Crystal	Method	Remark	Electron barrier [eV]	Hole barrier [eV]
tetragonal TiAl (110) deposited on cubic CuI (110)	r2SCAN+rVV10 with HSE06 band edges	this method failed a lab check: a barrier's change between two metals on one substrate	1.61	0.946
Pm-3m TmAu(110) on P2/c ScNbO4(010)	r2SCAN+rVV10 with HSE06 band edges	this method failed a lab check: a barrier's change between two metals on one substrate; 4f levels left out	0.485	4.65
Er3Si5 on BeTe(001)	r2SCAN with HSE06 band edges	this method failed a lab check: a barrier's change between two contacts on one III–V crystal; this method failed a lab check: a barrier's change between two nitrides or other such compounds on Si or Ge; 4f levels left out	2.00	0.409
orthorhombic HfSi₂ (010) deposited on tetragonal HfO₂ (001)	r2SCAN+rVV10 with HSE06 band edges	this method failed a lab check: a barrier's change between two metals on one substrate	0.833	5.47